compound & space group & case & functional & remark & result \\
\hline
ZB InP & - & V$_{P}$-V$_{In}$ complex, minimum-energy configuration at every charge state & HSE06 hybrid DFT & - & transition level above the valence band top at a hydrostatic volume change of -1.5% (0/-2) 0.846 eV; transition level above the valence band top at a hydrostatic volume change of +1.5% (0/-2) 1.033 eV; transition level above the valence band top at -2% biaxial strain in the (001) plane in the most favourable orientation (0/-2) 0.702 eV; transition level above the valence band top at +2% biaxial strain in the (001) plane in the most favourable orientation (0/-2) 0.905 eV; transition level above the valence band top at -1% strain under uniaxial stress along [110] in the most favourable orientation (0/-2) 0.834 eV; transition level above the valence band top at +1% strain under uniaxial stress along [110] in the most favourable orientation (0/-2) 0.937 eV \\
the gas-phase protolysis TaCl5 + N2H4 → Ta(NH2NH)Cl4 + HCl & - & - & r²SCAN-D4//ωB97X-D3(BJ) & the same calculation in ωB97M-V missed its lab check on activation energies & transition-state enthalpy at 298 K (relative to the separated reactants, singlet path, step 1 of 2) -15.5 kJ/mol \\
reaction in water of the OH⁻ anion with the silicon nitride model compound Si(NH$_2$)$_2$F-NHSiH$_3$ to break the Si–N bond & - & with 4 extra explicit water molecules and 1 M etchant, via an associative route & PBE0-D3(BJ)/SMD//B3LYP-D4 & this method missed its lab check; ωB97M-V's Si-N barriers are far below those from measured etch rates & Gibbs energy barrier at 25 °C (largest rise from the reactants or any minimum reached first) 52.5 kJ/mol; log10 of the Eyring rate per bond in s⁻¹ (25 °C, 1 mol/L of etchant) 3.6 \\
monoclinic ZrO$_2$ & No. 14 & O$_{i}$-O$_{i}$ complex, minimum-energy configuration at every charge state & HSE06 hybrid DFT & the supercell may bias an open shell's anisotropy; not checked against measurements & change in formation energy at a hydrostatic volume change of -1.5% (charge +1, Fermi level at the valence band top) 171 meV; change in formation energy at a hydrostatic volume change of +1.5% (charge +1, Fermi level at the valence band top) -165 meV; change in formation energy at -2% biaxial strain in the (001) plane (charge +1, Fermi level at the valence band top) 180 meV; change in formation energy at +2% biaxial strain in the (001) plane (charge +1, Fermi level at the valence band top) -176 meV; change in formation energy at -1% strain under uniaxial stress along [100] (charge +1, Fermi level at the valence band top) 9 meV; change in formation energy at +1% strain under uniaxial stress along [100] (charge +1, Fermi level at the valence band top) -3 meV \\